First-principles data

N12-SX gives the (11-20) surface of CaAg2S2 in P-3m1 (10.3 Å film) an ionization potential of 5.11 eV.
HSE06 gives an isolated sheet of ordered GaTe0.25Se0.25S0.5 (remark: doubtful) an ionization potential of 6.03 eV.
vdW-DF gives the (010) surface of La2ZnPtO6 in P21/c (8.6 Å film) an ionization potential of 5.18 eV.
HSE06 predicts that the (010) monoclinic FrSeO2F surface in P2_1/m (film thickness 9.9 Å) has an ionization potential of 7.29 eV.
PBEsol predicts that the (11-20) surface of In5N4P in R3m (5.4 Å film) has an ionization potential of 5.04 eV.
PBEsol+D3 gives the (10-10) trigonal Zn6Se5Te surface in P31m (film thickness 12.1 Å) an ionization potential of 5.65 eV.
HISS gives the (10-10) trigonal K2Pb2Ge2O7 surface in P-3 (film thickness 10.0 Å) an ionization potential of 5.88 eV.
rVV10 gives a sheet of ZrTiI4 in Cm (1 layer) an ionization potential of 4.33 eV.